Relaxed structures from a DFT study of one CH4 molecule in amorphous TiSi2O6

They can include metastable forms, forms that only their symmetry keeps from distorting, and reference structures, such as a clean host or a free molecule. Many lattices were held, and may come from another functional. Learned potentials proposed many of the starting structures, and made any amorphous part.

A cell of the film with one added CH4 (1 C, 4 H, 72 O, 24 Si and 12 Ti atoms), relaxed in r2SCAN+rVV10:
113
Lattice="11.4199 -0.3749 0.1033 -0.3568 11.3142 0.1828 0.1033 0.1897 11.7594" pbc="T T T"
O 1.298 9.438 0.297
O 3.037 7.422 0.469
O 7.251 3.715 0.563
O 0.251 4.143 0.564
O 6.122 10.775 0.622
O 4.273 0.779 0.788
O 10.216 7.178 0.776
Si 2.739 8.965 0.832
O 9.572 9.691 0.763
O 9.13 1.115 0.951
Si 3.589 2.202 1.013
O 4.631 3.283 1.712
O 5.162 5.989 1.693
O 7.788 6.888 1.824
O 2.321 1.959 1.988
Ti 9.228 10.904 1.999
Ti 6.769 3.032 2.116
Si 0.599 4.677 2.054
O 2.186 5.164 2.067
Si 6.261 11.008 2.232
O 6.492 1.284 2.318
Ti 9.631 6.654 2.438
O 2.805 9.18 2.426
O 10.899 5.353 2.619
O 7.678 10.416 2.738
Ti 3.819 4.76 2.774
O 10.906 -0.083 3.014
O 8.448 3.073 3.01
Ti 6.643 6.358 3.034
O 5.109 10.238 3.014
O 0.553 3.458 3.141
Si 1.888 2.585 3.432
O 6.372 4.339 3.52
O 10.161 7.926 3.603
Si 3.67 9.854 3.62
O 3.137 3.496 3.921
O 8.432 5.812 3.931
O 4.401 5.829 4.145
O 6.386 7.758 4.156
O 2.892 11.111 4.228
H 8.483 1.181 4.431
Ti 8.05 4.118 4.365
Ti 0.209 0.194 4.517
H 6.745 0.807 4.628
O 1.55 1.496 4.587
O 4.005 8.775 4.789
C 7.743 0.659 5.034
Si 10.672 8.054 5.139
O 0.135 9.79 5.123
H 7.617 10.91 5.227
Si 5.428 8.234 5.382
O 0.244 7.23 5.501
Ti 3.24 0.632 5.747
Si 4.131 5.77 5.754
O 10.489 0.385 5.853
O 2.549 5.984 5.919
H 7.763 1.045 6.047
O 4.932 0.174 6.124
O 8.379 3.586 6.083
O 9.375 8.151 6.133
O 5.042 6.976 6.338
O 6.14 9.361 6.308
O 4.633 4.427 6.476
O 3.116 2.276 6.563
Si 1.416 6.903 6.581
O 2.061 10.835 7.076
O 2.08 8.231 7.193
Si 5.363 10.431 7.263
Si 10.222 0.39 7.448
Si 4.137 3.186 7.392
Si 8.847 3.25 7.585
O 9.261 1.677 7.738
O 5.418 2.283 7.793
O 0.793 6.019 7.769
Ti 9.051 8.403 7.895
Si 2.579 9.556 7.948
O 6.758 -0.082 8.041
O 9.979 4.317 8.021
O 0.2 1.132 8.108
O 4.197 9.624 8.079
O 9.339 10.23 8.083
O 10.067 7.011 8.534
O 7.424 7.852 8.526
Si 10.807 5.57 8.637
O 7.636 3.343 8.655
O 3.477 3.742 8.781
Ti 6.45 1.455 8.995
O 1.954 9.571 9.432
Si 0.256 1.442 9.692
O 5.205 0.659 10.063
O 0.569 2.992 10.064
Si 7.327 7.353 10.086
O 11.148 5.202 10.185
O 7.591 5.736 10.196
O 10.167 0.759 10.342
O 5.644 3.474 10.273
Si 4.065 3.899 10.274
O 1.268 0.4 10.389
O 10.926 9.018 10.438
Ti 7.392 3.965 10.472
O 7.651 1.727 10.55
Si 0.952 10.085 10.573
O 4.026 5.429 10.786
O 5.907 7.639 10.819
O 8.491 8.22 10.796
O 9.597 3.274 10.967
Si 11.178 3.794 10.954
Si 9.13 1.683 11.152
O 3.242 2.992 11.335
Si 9.848 8.573 11.579
O 3.951 9.935 11.711
Si 4.786 11.299 11.697
Ti 4.656 6.759 11.801

A cell of the film with one added CH4 (1 C, 4 H, 72 O, 24 Si and 12 Ti atoms), relaxed in r2SCAN+rVV10:
113
Lattice="11.4199 -0.3749 0.1033 -0.3568 11.3142 0.1828 0.1033 0.1897 11.7594" pbc="T T T"
O 0.269 3.974 0.422
O 6.241 10.799 0.416
O 4.372 0.768 0.585
O 7.28 3.602 0.61
O 3.127 7.58 0.558
Si 2.815 9.163 0.627
O 9.738 9.748 0.642
O 10.215 7.205 0.739
O 9.14 1.119 0.857
Si 3.587 2.117 0.898
O 5.102 5.856 1.628
O 4.615 3.163 1.664
O 7.768 6.788 1.704
O 2.305 1.794 1.835
Si 0.543 4.501 1.925
O 2.139 4.972 1.948
Ti 9.327 10.925 1.888
Si 6.375 10.927 2.042
Ti 6.702 2.908 2.114
O 2.805 9.696 2.144
H 1.077 7.652 2.226
O 6.494 1.145 2.298
Ti 9.587 6.547 2.343
O 10.786 5.151 2.431
O 7.792 10.369 2.592
Ti 3.753 4.612 2.72
O 5.265 10.017 2.721
Ti 6.601 6.259 2.904
O 10.948 -0.125 2.974
O 0.504 3.267 2.999
H 2.622 7.335 3.044
O 8.34 2.896 3.112
C 1.561 7.496 3.189
Si 1.841 2.386 3.284
Si 3.793 10.078 3.366
O 6.275 4.271 3.472
O 10.059 7.775 3.593
H 1.127 6.632 3.677
O 3.676 0.167 3.783
O 3.065 3.311 3.822
O 8.366 5.711 3.812
H 1.422 8.383 3.806
O 6.246 7.648 4.002
O 4.219 5.73 4.073
Ti 7.938 4.054 4.349
O 1.507 1.315 4.477
O 3.945 8.959 4.551
Ti 11.437 -0.197 4.661
Si 10.438 7.974 5.156
Si 5.302 8.278 5.171
O -0.176 9.764 5.191
Ti 3.35 0.736 5.552
O -0.013 7.187 5.646
O 10.143 0.468 5.716
Si 3.971 5.789 5.677
O 2.372 5.914 5.86
O 5.025 0.279 6.014
O 8.291 3.601 6.078
O 9.093 8.051 6.085
O 6.109 9.371 6.075
O 4.798 7.092 6.163
O 3.181 2.301 6.493
O 4.584 4.523 6.458
Si 1.306 6.899 6.555
O 2.105 10.837 6.734
O 2.071 8.248 6.949
Si 5.386 10.44 7.077
Si 9.962 0.395 7.328
Si 4.177 3.227 7.344
Si 8.777 3.303 7.573
O 8.96 1.654 7.733
O 5.513 2.375 7.702
Si 2.573 9.589 7.673
O 10.019 4.272 7.944
O 0.789 6.115 7.857
Ti 8.899 8.364 7.852
O 4.186 9.652 7.864
O 11.403 0.813 7.989
O 9.201 10.207 7.976
O 6.467 11.182 8.034
O 9.936 6.974 8.469
Si 10.751 5.579 8.61
O 7.319 7.825 8.578
O 7.609 3.496 8.664
O 3.493 3.729 8.735
Ti 6.609 1.447 8.77
O 1.888 9.626 9.127
Si 0.149 1.457 9.475
O 0.494 3.001 9.84
O 5.33 0.733 9.853
O 1.189 0.405 10.099
O 10.096 0.764 10.212
Si 3.983 3.98 10.247
O 11.064 5.214 10.163
Si 7.322 7.346 10.152
O 5.595 3.747 10.348
O 7.695 5.764 10.306
O 10.92 8.952 10.293
Si 0.927 10.094 10.316
O 7.615 1.778 10.46
Ti 7.362 3.998 10.508
O 3.747 5.502 10.746
Si 11.143 3.759 10.831
O 8.463 8.296 10.803
O 9.565 3.27 10.888
O 5.886 7.56 10.873
Si 9.093 1.691 11.064
Si 5.266 0.021 11.288
O 3.215 2.979 11.264
O 4.037 9.99 11.404
Si 9.885 8.587 11.504
Ti 4.569 6.723 11.79
O 1.473 9.681 11.772

A cell of the film with one added CH4 (1 C, 4 H, 72 O, 24 Si and 12 Ti atoms), relaxed in r2SCAN+rVV10:
113
Lattice="11.4199 -0.3749 0.1033 -0.3568 11.3142 0.1828 0.1033 0.1897 11.7594" pbc="T T T"
Ti 4.633 6.59 0.306
O 1.378 9.38 0.299
O 0.213 4.229 0.604
O 7.18 3.635 0.745
O 6.177 10.89 0.817
O 4.276 0.794 0.937
O 10.202 7.188 0.855
O 3.187 7.463 0.91
O 9.5 9.68 0.88
Si 2.772 9.017 1.011
O 9.051 1.099 1.1
Si 3.551 2.192 1.176
O 4.583 3.264 1.908
O 5.228 5.912 1.905
O 7.771 6.895 1.961
O 2.261 1.933 2.112
Si 0.555 4.698 2.122
Ti 9.189 10.893 2.137
O 2.15 5.149 2.174
Ti 6.727 2.985 2.329
Si 6.256 11.026 2.447
Ti 9.605 6.689 2.522
O 2.649 9.403 2.571
O 6.406 1.259 2.686
O 10.877 5.386 2.713
Ti 3.764 4.747 2.931
O 7.675 10.47 2.992
O 10.879 -0.032 3.115
O 5.095 10.13 3.064
O 8.434 2.999 3.166
O 0.47 3.455 3.184
Ti 6.665 6.343 3.214
Si 1.794 2.583 3.527
O 6.4 4.313 3.71
O 10.077 8.016 3.656
Si 3.632 9.982 3.722
O 3.379 0.038 4.085
O 3.033 3.492 4.057
O 8.448 5.808 4.065
O 4.377 5.792 4.306
O 6.309 7.774 4.264
Ti 8.084 4.089 4.494
Ti 0.05 0.279 4.675
O 1.445 1.521 4.71
O 3.916 8.891 4.905
Si 10.558 8.118 5.204
O -0.024 9.878 5.259
O 0.18 7.319 5.501
Si 5.355 8.328 5.462
Ti 3.237 0.799 5.801
Si 4.073 5.851 5.906
O 10.259 0.444 5.971
O 2.491 6.1 6.006
O 4.934 0.344 6.194
O 8.202 3.422 6.184
O 9.255 8.138 6.194
O 6.109 9.485 6.327
O 4.965 7.092 6.446
Si 1.301 6.972 6.625
O 3.018 2.388 6.734
O 4.542 4.543 6.709
O 2.024 10.9 6.983
O 1.899 8.3 7.315
Si 5.316 10.54 7.294
Si 10.074 0.367 7.582
Si 4.037 3.28 7.59
Si 8.697 3.2 7.698
O 0.605 5.99 7.692
O 9.122 1.642 7.934
Si 2.5 9.663 7.931
O 5.288 2.333 7.981
O 9.824 4.308 8.018
Ti 8.916 8.377 7.96
O 4.122 9.692 8.035
O 6.7 -0.008 8.107
O 0.076 1.069 8.233
O 9.216 10.192 8.185
Si 10.663 5.546 8.635
O 9.961 7.008 8.582
O 7.319 7.792 8.646
O 7.526 3.36 8.797
O 3.419 3.847 9.001
Ti 6.377 1.493 9.12
O 1.915 9.859 9.412
H 2.184 6.067 9.462
H 1.192 7.515 9.722
Si 0.162 1.438 9.81
H 2.938 7.567 10.037
O 0.468 3.002 10.128
C 2.041 6.945 10.087
O 5.206 0.623 10.213
O 10.988 5.167 10.18
Si 7.306 7.331 10.222
O 5.6 3.415 10.442
O 7.549 5.714 10.381
O 10.089 0.749 10.488
Si 4.049 3.917 10.487
O 10.933 9.062 10.546
O 1.189 0.462 10.578
O 7.595 1.738 10.678
Ti 7.343 3.935 10.656
Si 0.954 10.154 10.652
O 8.512 8.214 10.839
Si 11.091 3.808 11.021
O 5.934 7.664 11.023
O 9.522 3.267 11.121
O 4.13 5.407 11.101
H 1.85 6.644 11.114
Si 9.059 1.671 11.303
O 3.193 3 11.51
Si 9.841 8.594 11.663
O 4.032 9.932 11.905
Si 4.829 11.321 11.869

A cell of the film (72 O, 24 Si and 12 Ti atoms), relaxed in r2SCAN+rVV10:
108
Lattice="11.4199 -0.3749 0.1033 -0.3568 11.3142 0.1828 0.1033 0.1897 11.7594" pbc="T T T"
O 1.392 9.581 0.263
O 3.011 7.455 0.448
O 0.302 4.137 0.515
O 7.263 3.595 0.627
O 6.229 10.88 0.741
O 4.325 0.804 0.756
O 10.252 7.213 0.767
Si 2.781 9.005 0.835
O 9.497 9.693 0.779
O 9.108 1.122 0.971
Si 3.594 2.193 1.02
O 4.63 3.271 1.734
O 5.15 5.989 1.69
O 7.82 6.887 1.787
O 2.337 1.904 1.995
Si 0.616 4.661 2.017
Ti 9.206 10.915 2.026
O 2.198 5.152 2.061
Ti 6.752 2.967 2.195
Ti 9.662 6.662 2.419
O 2.774 9.172 2.438
Si 6.273 11.022 2.373
O 6.395 1.255 2.59
O 10.916 5.342 2.573
Ti 3.816 4.737 2.792
O 7.708 10.505 2.919
O 10.94 -0.073 2.973
Ti 6.666 6.342 2.98
O 5.118 10.128 3
O 8.428 2.97 3.108
O 0.548 3.429 3.092
Si 1.871 2.548 3.42
O 6.391 4.345 3.511
O 10.18 7.938 3.592
Si 3.663 9.831 3.622
O 3.109 3.467 3.922
O 8.471 5.792 3.883
O 6.374 7.721 4.112
O 4.394 5.786 4.166
O 2.93 11.126 4.204
Ti 8.06 4.116 4.377
Ti 0.081 0.26 4.541
O 1.503 1.475 4.592
O 3.987 8.753 4.798
Si 10.652 8.075 5.139
O 0.016 9.87 5.184
Si 5.435 8.219 5.345
O 0.287 7.296 5.47
Ti 3.261 0.634 5.719
O 10.25 0.455 5.793
Si 4.145 5.757 5.777
O 2.563 5.98 5.941
O 4.977 0.202 6.058
O 8.299 3.566 6.1
O 9.339 8.082 6.119
O 6.175 9.375 6.216
O 5.07 6.972 6.326
O 4.645 4.422 6.52
O 3.132 2.269 6.562
Si 1.422 6.912 6.571
O 2.103 10.828 7.053
O 2.097 8.217 7.214
Si 5.397 10.438 7.18
Si 10.068 0.395 7.406
Si 4.14 3.169 7.42
Si 8.765 3.257 7.607
O 0.744 6.01 7.713
O 9.075 1.649 7.776
O 5.404 2.25 7.848
O 6.812 -0.092 7.946
Ti 9.001 8.369 7.875
Si 2.623 9.553 7.928
O 0.066 1.175 8.018
O 9.944 4.291 8.009
O 4.244 9.626 8.012
O 9.276 10.207 8.043
O 10.041 7.002 8.524
O 7.398 7.789 8.537
Si 10.775 5.557 8.61
O 7.573 3.403 8.684
O 3.469 3.725 8.803
Ti 6.527 1.409 8.953
O 2.013 9.578 9.419
Si 0.224 1.466 9.604
O 0.555 3.011 9.977
O 5.353 0.575 10.074
Si 7.339 7.327 10.114
O 1.294 0.443 10.233
O 11.14 5.207 10.154
Si 4.032 3.917 10.302
O 7.613 5.72 10.288
O 10.182 0.763 10.362
O 5.613 3.518 10.358
O 7.681 1.746 10.533
Ti 7.363 3.943 10.531
O 10.963 9.066 10.463
Si 0.998 10.136 10.531
O 3.965 5.456 10.786
O 5.919 7.623 10.846
O 8.522 8.226 10.759
Si 11.192 3.797 10.919
O 9.618 3.278 10.989
Si 9.146 1.693 11.17
O 3.212 3.007 11.364
Si 9.86 8.603 11.573
Si 4.905 11.302 11.745
Ti 4.627 6.77 11.804
O 4.103 9.914 11.809

A cell of the film with one added CH4 (1 C, 4 H, 72 O, 24 Si and 12 Ti atoms), relaxed in r2SCAN+rVV10:
113
Lattice="11.795 0.0352 -0.0403 0.0325 11.7829 0.3446 -0.0397 0.3433 11.582" pbc="T T T"
O 5.92 0.818 0.184
Si 5.583 5.546 0.358
H 9.471 9.207 0.401
Si 4.363 0.481 0.538
O 3.553 1.86 0.47
H 8.856 7.563 0.701
C 8.596 8.621 0.689
Si 7.369 0.397 0.794
O 10.917 1.567 0.824
Si 9.541 2.382 0.838
Si 0.118 0.237 0.948
O 1.705 4.184 1.063
O 4.606 4.478 1.05
O 2.999 7.284 1.14
O 0.42 7.859 1.079
O 9.641 3.864 1.443
O 8.256 1.609 1.465
Ti 3.292 3.315 1.505
O 6.115 6.563 1.515
H 8.26 8.93 1.681
O 1.388 0.545 1.917
O 11.072 10.854 1.919
O 10.82 6.069 2.251
O 7.058 11.148 2.34
O 4.455 11.644 2.417
Si 11.73 7.372 2.508
Si 9.689 4.986 2.613
O 8.27 5.712 2.75
O 2.674 9.575 2.758
Ti 2.854 7.823 2.886
Si 6.765 6.244 2.967
O 3.408 2.714 3.152
O 10.887 8.552 3.218
Si 5.767 11.281 3.341
O 1.289 7.051 3.401
Si 11.07 10.153 3.391
Ti 2.175 11.2 3.495
O 5.851 5.126 3.698
O 6.818 7.568 3.917
O 5.971 0.705 4.048
O 10.072 4.242 3.995
O 4.229 7.565 4.028
O 5.545 9.89 4.091
O 0.632 10.544 4.214
O 9.814 10.653 4.25
O 3.067 0.254 4.412
O 7.116 3.046 4.551
Si 5.538 8.347 4.556
O 8.486 0.839 4.908
Ti 3.345 2.031 4.912
Si 7.027 1.497 5.015
Si 5.957 4.126 4.961
O 1.67 2.578 5.287
O 4.626 3.339 5.383
O 11.251 6.22 5.441
Si 10.374 4.817 5.466
Si 9.337 11.292 5.636
O 9.079 5.489 6.207
O 5.551 8.308 6.171
O 6.414 4.995 6.266
O 11.074 3.69 6.365
O 8.374 10.204 6.355
O 6.503 1.449 6.53
O 10.571 11.688 6.598
O 3.72 1.292 6.785
Ti 0.87 2.906 6.841
Ti 10.355 7.087 6.779
O 4.313 10.44 7.146
O 8.455 7.684 7.216
O 11.023 8.711 7.253
Ti 7.517 5.849 7.368
Si 5.207 9.155 7.519
Si 11.031 0.337 7.733
O 0.431 1.37 7.701
Si 8.149 9.262 7.651
O 2.007 3.953 7.765
Ti 5.51 1.92 7.992
Si 3.806 11.716 8.012
O 10.877 6.176 8.232
O 6.651 9.516 8.17
O 9.764 0.991 8.523
O 3.753 5.815 8.463
O 6.32 6.579 8.537
O 4.492 3.306 8.628
O 8.169 4.695 8.639
O 4.386 8.305 8.622
O 4.977 0.362 8.711
Si 3.24 4.308 8.746
Si 10.8 9.346 8.757
O 9.187 9.65 8.833
O 11.556 10.779 8.879
O 2.501 11.374 8.896
O 7.046 2.097 9.085
Si 4.828 6.824 9.112
Ti 8.529 1.477 9.718
O 11.25 8.296 9.883
Ti 11.1 6.434 9.986
O 2.637 4.297 10.262
Ti 8.336 4.792 10.397
O 11.748 4.724 10.482
Ti 2.091 11.045 10.629
O 9.432 6.173 10.664
O 4.844 6.704 10.727
O 9.079 3.009 10.819
O 1.98 9.255 10.835
O 1.376 6.612 10.851
Si 1.432 4.942 11.11
O 6.827 5.082 11.304
O 0.689 11.948 11.416
O 8.268 12.09 11.433
H 7.756 9.127 11.544
O 3.577 11.53 11.541
Si 1.705 7.965 11.748

A cell of the film with one added CH4 (1 C, 4 H, 72 O, 24 Si and 12 Ti atoms), relaxed in r2SCAN+rVV10:
113
Lattice="11.795 0.0352 -0.0403 0.0325 11.7829 0.3446 -0.0397 0.3433 11.582" pbc="T T T"
O 5.94 0.816 0.197
Si 5.58 5.508 0.356
Si 4.38 0.48 0.541
O 3.567 1.857 0.466
Si 7.388 0.41 0.821
O 10.928 1.58 0.829
Si 9.553 2.396 0.838
H 6.645 9.317 0.77
Si 0.125 0.246 0.944
O 1.708 4.188 1.057
O 4.614 4.449 1.075
O 3.008 7.286 1.121
O 0.433 7.877 1.072
O 9.652 3.884 1.429
O 8.266 1.638 1.476
Ti 3.284 3.301 1.508
O 6.117 6.537 1.499
O 1.395 0.551 1.914
O 11.077 10.861 1.908
O 10.832 6.082 2.234
O 7.085 11.183 2.389
O 4.471 11.647 2.421
Si 11.737 7.386 2.498
Si 9.698 5.005 2.599
O 8.281 5.734 2.734
O 2.686 9.585 2.731
Ti 2.858 7.832 2.865
Si 6.769 6.245 2.955
O 3.401 2.692 3.152
O 10.878 8.56 3.198
O 1.292 7.07 3.396
Si 11.075 10.159 3.379
Si 5.772 11.295 3.364
Ti 2.182 11.199 3.486
O 5.865 5.134 3.706
O 6.818 7.582 3.889
O 10.077 4.259 3.982
O 4.234 7.57 4
O 5.95 0.717 4.081
O 5.55 9.9 4.106
O 0.642 10.533 4.201
O 9.827 10.672 4.239
O 3.075 0.236 4.412
Si 5.539 8.348 4.543
O 7.122 3.051 4.556
O 8.479 0.836 4.904
Ti 3.361 2.014 4.912
Si 7.029 1.506 5.028
Si 5.961 4.129 4.965
O 1.682 2.548 5.291
O 4.628 3.341 5.373
O 11.257 6.222 5.445
Si 10.38 4.82 5.457
Si 9.342 11.295 5.628
O 9.085 5.483 6.205
O 5.535 8.279 6.158
O 11.08 3.684 6.345
O 6.416 4.99 6.278
O 8.39 10.194 6.338
O 6.526 1.472 6.551
O 10.571 11.697 6.595
O 3.748 1.274 6.781
Ti 0.87 2.896 6.833
Ti 10.36 7.084 6.784
O 4.293 10.409 7.143
O 8.458 7.677 7.208
O 11.024 8.71 7.257
Ti 7.529 5.837 7.373
Si 5.199 9.129 7.506
Si 8.15 9.257 7.634
Si 11.024 0.34 7.734
O 0.423 1.373 7.709
O 2.01 3.938 7.755
Ti 5.518 1.899 8.012
Si 3.814 11.697 8.006
O 6.647 9.513 8.128
O 10.87 6.179 8.244
O 3.776 5.785 8.427
O 9.753 0.986 8.523
O 4.483 3.273 8.647
O 8.183 4.682 8.644
O 6.341 6.57 8.553
O 4.396 8.276 8.622
O 4.992 0.324 8.704
Si 3.242 4.291 8.739
Si 10.793 9.349 8.758
O 9.178 9.646 8.827
O 11.549 10.781 8.878
O 2.502 11.383 8.893
O 7.042 2.073 9.122
Si 4.837 6.792 9.104
Ti 8.538 1.47 9.739
O 11.243 8.306 9.889
Ti 11.085 6.447 10
O 2.626 4.305 10.249
Ti 8.344 4.795 10.403
O 11.735 4.737 10.495
Ti 2.098 11.057 10.627
O 9.412 6.203 10.673
O 4.816 6.628 10.715
O 9.092 3.013 10.818
O 1.373 6.619 10.844
H 6.846 8.762 10.846
O 1.993 9.263 10.822
H 6.228 10.425 10.767
Si 1.427 4.95 11.106
O 6.825 5.048 11.302
C 6.213 9.5 11.346
H 5.191 9.126 11.412
O 0.696 11.962 11.411
O 3.581 11.54 11.541
O 8.303 12.096 11.472
Si 1.711 7.974 11.734

A cell of the film with one added CH4 (1 C, 4 H, 72 O, 24 Si and 12 Ti atoms), relaxed in r2SCAN+rVV10:
113
Lattice="11.795 0.0352 -0.0403 0.0325 11.7829 0.3446 -0.0397 0.3433 11.582" pbc="T T T"
O 5.923 0.824 0.177
Si 5.593 5.557 0.383
Si 4.366 0.489 0.533
O 3.56 1.87 0.48
Si 7.372 0.383 0.774
O 10.918 1.567 0.825
Si 9.537 2.374 0.836
Si 0.113 0.232 0.945
O 1.704 4.195 1.047
O 4.612 4.491 1.073
O 3.006 7.286 1.134
O 0.424 7.847 1.074
O 9.629 3.859 1.439
O 8.26 1.587 1.46
Ti 3.288 3.33 1.504
O 6.124 6.578 1.536
O 1.389 0.534 1.91
O 11.068 10.848 1.915
O 10.837 6.051 2.251
O 7.06 11.111 2.302
O 4.463 11.635 2.407
Si 11.743 7.358 2.506
Si 9.691 4.984 2.609
O 8.285 5.736 2.739
O 2.686 9.569 2.76
Ti 2.87 7.817 2.882
Si 6.781 6.255 2.986
O 3.383 2.734 3.154
O 10.897 8.542 3.209
Si 5.784 11.272 3.32
O 1.305 7.037 3.393
Si 11.076 10.144 3.386
Ti 2.183 11.196 3.488
O 5.877 5.133 3.721
O 6.847 7.575 3.943
O 6.002 0.712 4.001
O 10.049 4.234 3.996
O 4.268 7.559 3.997
O 5.561 9.897 4.098
O 0.642 10.533 4.206
O 9.826 10.647 4.252
O 3.071 0.264 4.401
O 7.127 3.049 4.572
Si 5.555 8.352 4.561
O 8.497 0.842 4.903
Ti 3.332 2.039 4.907
Si 7.034 1.491 5.003
Si 5.965 4.125 4.979
O 1.657 2.582 5.288
O 4.629 3.333 5.377
O 11.191 6.247 5.405
Si 10.347 4.828 5.46
Si 9.354 11.299 5.634
H 1.534 8.443 5.863
O 9.053 5.481 6.219
O 5.535 8.311 6.178
O 6.398 4.979 6.303
H 3.031 7.546 6.279
O 11.078 3.722 6.364
O 8.395 10.216 6.363
O 6.482 1.416 6.508
C 2.03 7.82 6.61
O 10.59 11.713 6.585
H 1.468 6.894 6.741
O 3.701 1.298 6.781
Ti 0.868 2.931 6.842
Ti 10.32 7.108 6.769
O 4.295 10.444 7.146
O 8.432 7.692 7.217
O 10.962 8.742 7.24
Ti 7.511 5.844 7.39
Si 5.201 9.169 7.524
H 2.09 8.36 7.557
Si 11.031 0.361 7.727
O 0.428 1.399 7.712
O 2.016 3.994 7.741
Si 8.146 9.276 7.656
Ti 5.497 1.922 7.967
Si 3.79 11.723 8.009
O 10.861 6.204 8.22
O 6.647 9.55 8.153
O 9.755 1.008 8.506
O 3.767 5.837 8.485
O 4.492 3.319 8.606
O 6.33 6.589 8.561
O 4.96 0.375 8.705
Si 3.247 4.327 8.735
O 8.176 4.709 8.675
O 4.419 8.331 8.665
Si 10.781 9.366 8.755
O 9.168 9.655 8.857
O 11.544 10.796 8.87
O 2.484 11.376 8.891
O 7.04 2.098 9.055
Si 4.842 6.843 9.139
Ti 8.52 1.489 9.702
O 11.263 8.316 9.867
Ti 11.099 6.457 9.976
O 2.633 4.294 10.247
Ti 8.354 4.815 10.43
O 11.746 4.742 10.463
Ti 2.087 11.051 10.627
O 9.44 6.214 10.681
O 9.073 3.01 10.82
O 1.387 6.62 10.834
O 4.855 6.715 10.753
O 1.985 9.261 10.836
Si 1.431 4.95 11.092
O 6.839 5.094 11.331
O 0.682 11.948 11.411
O 8.264 12.084 11.407
O 3.572 11.547 11.531
Si 1.711 7.966 11.742

A cell of the film with one added CH4 (1 C, 4 H, 72 O, 24 Si and 12 Ti atoms), relaxed in r2SCAN+rVV10:
113
Lattice="11.795 0.0352 -0.0403 0.0325 11.7829 0.3446 -0.0397 0.3433 11.582" pbc="T T T"
O 5.864 0.815 0.091
Si 5.604 5.576 0.26
Si 4.306 0.484 0.441
O 3.502 1.868 0.404
Si 7.311 0.37 0.688
O 10.854 1.517 0.739
Si 9.482 2.345 0.744
Si 0.054 0.177 0.825
O 4.756 4.402 0.948
O 0.45 7.77 0.926
O 1.891 4.353 0.968
O 3.049 7.301 1.02
O 9.52 3.861 1.306
O 8.2 1.575 1.371
Ti 3.381 3.343 1.43
O 5.994 6.636 1.434
O 1.369 0.425 1.749
O 11.008 10.804 1.812
H 11.74 3.434 2.031
O 10.839 5.998 2.107
O 6.997 11.114 2.231
O 4.4 11.612 2.308
Si 9.6 5.033 2.442
O 8.242 5.875 2.438
Si 11.758 7.297 2.36
O 2.676 9.509 2.685
H 1.181 2.41 2.82
Si 6.743 6.306 2.838
Ti 2.88 7.764 2.785
C 0.338 3.058 3.021
O 3.519 2.724 3.075
O 10.914 8.481 3.056
Si 5.714 11.268 3.24
O 1.311 6.968 3.257
Si 11.057 10.079 3.272
Ti 2.166 11.147 3.377
H 11.388 2.533 3.547
H 0.681 3.922 3.591
O 5.946 5.13 3.614
O 6.816 7.609 3.811
O 5.915 0.715 3.93
O 9.783 4.368 3.896
O 4.236 7.528 3.962
O 5.49 9.895 4.023
O 0.617 10.497 4.085
O 9.811 10.513 4.178
O 3.04 0.237 4.284
O 7.163 3.007 4.433
Si 5.528 8.347 4.479
O 8.46 0.742 4.696
Ti 3.452 1.987 4.813
Si 7.035 1.456 4.88
Si 6.038 4.112 4.869
O 1.816 2.546 5.277
O 4.715 3.318 5.31
Si 10.322 4.847 5.326
O 11.2 6.247 5.296
Si 9.319 11.229 5.52
O 11.104 3.674 6.085
O 5.573 8.288 6.092
O 6.5 4.956 6.188
O 9.119 5.473 6.231
O 8.357 10.178 6.29
O 6.571 1.393 6.413
O 10.535 11.699 6.476
O 3.82 1.239 6.656
Ti 0.865 2.917 6.721
Ti 10.381 7.065 6.718
O 11.017 8.715 7.15
O 4.33 10.403 7.062
O 8.48 7.662 7.181
Ti 7.541 5.834 7.337
Si 5.22 9.122 7.445
Si 10.998 0.351 7.611
O 0.384 1.399 7.584
Si 8.157 9.242 7.594
O 1.958 3.967 7.686
Ti 5.522 1.899 7.838
Si 3.843 11.688 7.92
O 6.657 9.476 8.116
O 10.99 6.169 8.151
O 3.748 5.792 8.324
O 9.731 0.978 8.418
O 6.301 6.563 8.448
O 4.477 3.275 8.462
O 4.371 8.282 8.534
O 5.007 0.35 8.614
Si 3.241 4.286 8.616
O 8.205 4.732 8.649
Si 10.818 9.361 8.651
O 11.566 10.799 8.743
O 9.205 9.652 8.761
O 2.502 11.401 8.768
O 7.035 2.107 8.96
Si 4.804 6.795 9.007
Ti 8.494 1.466 9.615
O 11.307 8.329 9.774
Ti 11.186 6.47 9.906
O 2.684 4.27 10.148
Ti 8.435 4.843 10.395
O 0.021 4.735 10.524
Ti 2.039 11.073 10.492
O 9.525 6.246 10.6
O 4.799 6.653 10.62
O 9.058 2.979 10.723
O 1.499 6.649 10.658
O 1.998 9.29 10.735
Si 1.536 4.996 11.006
O 6.917 5.221 11.236
O 0.596 11.924 11.272
O 8.204 12.067 11.324
O 3.508 11.567 11.419
Si 1.765 7.973 11.617
